## AuPdLaGe2 (P4/nmm)
r2SCAN results
resistivity–mean free path product along the worst axis: 22.3 ×10⁻¹⁶ Ω m²

## Ba3GeO5 (R3m)
HSE06 results
calculated Eg^dir: 4.25 eV
calculated Eg^SOC: 4.25 eV

## BiSb7Te12 (C2/m)
r2SCAN+rVV10 results
Te 5s orbital occupancy per atom: 1.9
centre of gravity of the occupied Te 5s states with respect to the top of the valence band: -11.35 eV
Te 5p orbital occupancy per atom: 4.3
centre of gravity of the occupied Te 5p states with respect to the top of the valence band: -2.85 eV

## KNaRuF6 (P-31c)
r2SCAN results
spin splitting between the valence band edges: 0.72 eV
E_CBM(opposite spin) − E_CBM: 1.91 eV

## NiCrTe3 (R-3)
r2SCAN results
3d-projected local density of states at the Fermi level per eV per nickel atom: 0.21
3d-projected local density of states at the Fermi level per eV per chromium atom: 0.24
5s-projected local density of states at the Fermi level per eV per tellurium atom: 0.015
5p-projected local density of states at the Fermi level per eV per tellurium atom: 0.36

## KHg2SnBr8 (P-1)
r2SCAN+rVV10 results
Sn-projected spin moment magnitude from a calculation with spin-orbit coupling: 0.21 μ_B

## C23H34O3 (P1)
r2SCAN+rVV10 results
distance between the nearest hydrogen and oxygen atoms: 0.97 angstrom
distance between the nearest carbon and hydrogen atoms: 1.09 angstrom
distance between the nearest carbon and oxygen atoms: 1.22 angstrom
C–C nearest-neighbor distance: 1.34 angstrom

## ZnPt3Ba2Si4 (P-4m2)
r2SCAN results
CIELAB lightness L*: 79
CIELAB a*: 0.00
CIELAB b*: 10
chroma (C*ab): 10

## NbPo2 (R3m)
r2SCAN+rVV10 results
resistivity–mean free path product along the worst axis: 336 ×10⁻¹⁶ Ω m²
spin polarisation of the current: -49 %

## Zn2BaH6 (C2/m)
r2SCAN results
energy above hull (E_hull): 48 meV/atom
atomisation energy per atom: 2.37 eV atom⁻¹
mass density: 4.05 g cm⁻³

## Cr2CoTl2Se6 (C2/m)
r2SCAN results
enthalpy of formation: -0.58 eV atom⁻¹

## Hf2Ra3O7 (I4/mmm)
r2SCAN results
conduction-band effective mass: 0.66 m0

## Y4Te3S4 (C2/m)
HSE06 results
calculated VBM–CBM gap: 2.08 eV

## PuCs3Sb2Te6 (C2/m), 121Sb nuclear gamma resonance (NGR) spectrum
r2SCAN+rVV10 results
isomer shift (IS) at the Sb site relative to InSb: -7.21 mm/s
electric quadrupole interaction parameter eQV_zz for antimony: 0.88 mm/s
Vzz at the Sb nucleus: -2.01 ×10²¹ V/m²
Sb quadrupolar asymmetry parameter ηQ: 0.17

## SrPt2SnSb (P21/m)
r2SCAN results
energy width ΔE of the hyperbolic window: 0.00 eV
average interband dielectric loss factor ε″ over the 800–2500 nm band: 26

## Zn2TeF8 (C2/m)
r2SCAN results
stiffness coefficient c44: 23.8 GPa
stiffness coefficient c55: 15.4 GPa
stiffness coefficient c66: 16.9 GPa
stiffness coefficient c15: -19.4 GPa
stiffness coefficient c25: 0.5 GPa
stiffness coefficient c35: -4.0 GPa